{"formula": "CaMg7Al5", "sg": "Imm2, no. 44", "xc": "r2SCAN meta-GGA", "ρ × λ (worst axis) [×10⁻¹⁶ Ω m²]": 19.6}
{"formula": "SrCo4Si6", "sg": "I-42m, no. 121", "xc": "r2SCAN meta-GGA", "ρ × λ (worst axis) [×10⁻¹⁶ Ω m²]": 57.3}
{"formula": "BiBrCl4", "sg": "C2/c, no. 15", "xc": "r2SCAN+rVV10 shifted to the HSE06 gap", "refractive index n_b at 589 nm": 1.93, "RI at 589 nm (43° from the c axis)": 1.94, "refractive index at 589 nm for light polarized at 45° to a": 2.51}
{"formula": "Sr3PdAu2", "sg": "Cmmm", "xc": "r2SCAN meta-GGA", "ρ × λ (worst axis) [×10⁻¹⁶ Ω m²]": 16.3}
{"formula": "ScZrAu2Zn2", "sg": "P-3m1", "xc": "r2SCAN meta-GGA", "hyperbolic spectral bandwidth Δ(ħω) [eV]": 0.00, "interband ε_2 averaged over 800–2500 nm": 31}
{"formula": "Cs3Pm2BiS6", "sg": "C2/m", "xc": "r2SCAN+rVV10", "V/N [Å³ per atom]": 30.3}
{"formula": "CaCuAl4", "sg": "Cmcm, no. 63", "xc": "r2SCAN meta-GGA", "density of states at the Fermi energy [per eV per atom]": 0.24}
{"formula": "CsLiCdBr4", "sg": "P21/m, no. 11", "xc": "r2SCAN+rVV10", "valence-band separation E_v1 − E_v2 [eV]": 0.14}